DFT results

Task: estimate the DFT (PBEsol) result for BaSr3O3 (R3m).
Answer: longitudinal sound speed in the polycrystalline material 3.846 km/s, speed of sound (shear waves, polycrystal) 1.801 km/s and Debye temperature from elastic wave velocities 201.6 K

Task: estimate the PET-OMat-S (machine-learned potential) result for AlCoNiTi (F4̄3m).
Answer: longitudinal sound speed in the polycrystalline material 6.210 km/s, speed of sound (shear waves, polycrystal) 3.068 km/s and Debye temperature from elastic wave velocities 440.8 K

Task: estimate the DFT (PBEsol) result for Pt6Si3Ge (C2/m).
Answer: longitudinal sound speed in the polycrystalline material 4.525 km/s, speed of sound (shear waves, polycrystal) 2.083 km/s and Debye temperature from elastic wave velocities 282.3 K

Q: What does HSE06 hybrid DFT give for Nb6TeSe (Pm-3)?
A: The longitudinal sound speed in the polycrystalline material is 5.735 km/s, the speed of sound (shear waves, polycrystal) is 3.219 km/s and the Debye temperature from elastic wave velocities is 412.0 K.

Q: What does DFT (PBEsol) give for Rb2NaZnF6 (Fm-3m)?
A: The longitudinal sound speed in the polycrystalline material is 4.155 km/s, the speed of sound (shear waves, polycrystal) is 2.268 km/s and the Debye temperature from elastic wave velocities is 305.4 K.

Q: What does DFT (PBEsol) give for Cd2GeSiAsP3 (P1)?
A: The longitudinal sound speed in the polycrystalline material is 5.147 km/s, the speed of sound (shear waves, polycrystal) is 2.804 km/s and the Debye temperature from elastic wave velocities is 331.5 K.

Q: What does DFT (PBEsol) give for Ag3C3N3TeS2 (Cm) (remark: doubtful: it relaxed to a cell whose proportions differ from the given one's by over 8%)?
A: The longitudinal sound speed in the polycrystalline material is 3.348 km/s, the speed of sound (shear waves, polycrystal) is 1.440 km/s and the Debye temperature from elastic wave velocities is 168.8 K.

Task: estimate the DFT (PBEsol) result for Co₂MoTa (Pmmm).
Answer: longitudinal sound speed in the polycrystalline material 5.471 km/s, speed of sound (shear waves, polycrystal) 2.612 km/s and Debye temperature from elastic wave velocities 371.4 K

Q: What does MACE-MPA-0+D3(BJ) (machine-learned potential) give for half-Heusler BiRhZr?
A: The longitudinal sound speed in the polycrystalline material is 4.707 km/s, the speed of sound (shear waves, polycrystal) is 2.399 km/s and the Debye temperature from elastic wave velocities is 287.3 K.

Q: What does HISS give for ordered RbSi₀.₅Ge₀.₅H₃ (Pm)?
A: The longitudinal sound speed in the polycrystalline material is 2.840 km/s, the speed of sound (shear waves, polycrystal) is 1.642 km/s and the Debye temperature from elastic wave velocities is 204.4 K.

Q: What does DFT (PBEsol) give for WMn₂Si (Ama2)?
A: The longitudinal sound speed in the polycrystalline material is 6.321 km/s, the speed of sound (shear waves, polycrystal) is 3.309 km/s and the Debye temperature from elastic wave velocities is 480.7 K.

Task: estimate the DFT (PBEsol) result for BaTiMnBi2O (Pmmm) (remark: doubtful: it relaxed to a cell whose proportions differ from the given one's by over 8%).
Answer: longitudinal sound speed in the polycrystalline material 3.528 km/s, speed of sound (shear waves, polycrystal) 1.860 km/s and Debye temperature from elastic wave velocities 218.2 K

Q: What does PET-OMAD-S (machine-learned potential) give for Nowotny–Juza lithium zinc nitride?
A: The longitudinal sound speed in the polycrystalline material is 7.006 km/s, the speed of sound (shear waves, polycrystal) is 4.286 km/s and the Debye temperature from elastic wave velocities is 664.4 K.

Q: What does GFN1-xTB (tight binding) give for Sn₆SiGe₅ (Cm)?
A: The longitudinal sound speed in the polycrystalline material is 4.269 km/s, the speed of sound (shear waves, polycrystal) is 2.100 km/s and the Debye temperature from elastic wave velocities is 231.3 K.

Q: What does PET-OMAD-S (machine-learned potential) give for ordered In₀.₇₅Ga₀.₂₅N (Cm)?
A: The longitudinal sound speed in the polycrystalline material is 5.646 km/s, the speed of sound (shear waves, polycrystal) is 2.931 km/s and the Debye temperature from elastic wave velocities is 401.1 K.

Task: estimate the DFT (PBEsol) result for SnPbGe3Si3 (Pm).
Answer: longitudinal sound speed in the polycrystalline material 4.588 km/s, speed of sound (shear waves, polycrystal) 2.642 km/s and Debye temperature from elastic wave velocities 299.6 K

Q: What does DFT (PBEsol) give for ordered Mg₀.₅Cd₀.₅Pb₂SSe₂ (Cm)?
A: The longitudinal sound speed in the polycrystalline material is 3.133 km/s, the speed of sound (shear waves, polycrystal) is 1.717 km/s and the Debye temperature from elastic wave velocities is 190.9 K.

Task: estimate the vdW-DF3-opt2 result for Ba4SeSH4 (Cmmm).
Answer: longitudinal sound speed in the polycrystalline material 3.654 km/s, speed of sound (shear waves, polycrystal) 1.978 km/s and Debye temperature from elastic wave velocities 230.6 K

Task: estimate the r2SCAN meta-GGA result for ordered Ga₀.₅Al₀.₅Sb (R3m).
Answer: longitudinal sound speed in the polycrystalline material 4.513 km/s, speed of sound (shear waves, polycrystal) 2.612 km/s and Debye temperature from elastic wave velocities 280.2 K

Task: estimate the DFT (PBEsol) result for ordered Zr₀.₅Ti₀.₅O (P321).
Answer: longitudinal sound speed in the polycrystalline material 7.942 km/s, speed of sound (shear waves, polycrystal) 4.525 km/s and Debye temperature from elastic wave velocities 665.0 K

Q: What does DFT (PBEsol) give for Al₃Zn₃SbAs₂Se₃ (Cm)?
A: The longitudinal sound speed in the polycrystalline material is 4.797 km/s, the speed of sound (shear waves, polycrystal) is 2.635 km/s and the Debye temperature from elastic wave velocities is 304.9 K.

Q: What does HSE06 hybrid DFT give for ordered Mg₀.₅Zn₀.₅Se₀.₃₇₅S₀.₆₂₅ (P1)?
A: The longitudinal sound speed in the polycrystalline material is 5.196 km/s, the speed of sound (shear waves, polycrystal) is 2.627 km/s and the Debye temperature from elastic wave velocities is 310.3 K.

Task: estimate the PET-OMat-S (machine-learned potential) result for half-Heusler PtHfGe (F4̄3m).
Answer: longitudinal sound speed in the polycrystalline material 4.233 km/s, speed of sound (shear waves, polycrystal) 2.134 km/s and Debye temperature from elastic wave velocities 264.1 K

Q: What does DFT (PBEsol) give for In₂Cu₂Au₂PtPd (C222)?
A: The longitudinal sound speed in the polycrystalline material is 3.881 km/s, the speed of sound (shear waves, polycrystal) is 1.585 km/s and the Debye temperature from elastic wave velocities is 213.3 K.